First-principles data

With r2SCAN+rVV10, we obtain for Sr2RhGa (R3m) a −ΔE_rxn for N2 uptake of 4.34 eV per molecule.